{"compound": "hexagonal Sr3ZnGa3Si2", "space_group": "P-62m, No. 189", "method": "revTPSS", "formation energy [eV per atom]": -0.35}
{"compound": "hexagonal Pt3B", "space_group": "P6322, No. 182", "method": "SCAN", "volume [Å³ per atom]": 13.3}
{"compound": "rhombohedral MgGeN2 (magnesium germanium nitride)", "space_group": "R3m, No. 160", "method": "DFT (r2SCAN)", "remark": "without LO-TO splitting", "highest zone-center phonon [cm⁻¹]": 841}
{"compound": "tetragonal Mg2ScIn", "space_group": "P4/mmm, No. 123", "method": "DFT (r2SCAN)", "volume [Å³ per atom]": 22.0}